| Crystal | Space group | Case | Theory | Remark | E$_{form}$ [eV] |
|---|---|---|---|---|---|
| intermetallic Rh$_{3}$Cu | I4/mmm, tetragonal | neutral copper monovacancy, copper-rich, 32 atoms/cell | vdW-DF3-opt1 | doubtful: it includes the strain energy of another functional's geometry | 1.6 |
| intermetallic Au$_{3}$Al$_{2}$ | R$\bar{3}$m, rhombohedral | neutral native gold interstitial, gold-rich, 35 atoms/cell | SOGGA | doubtful: it includes the strain energy of another functional's geometry | 0.9 |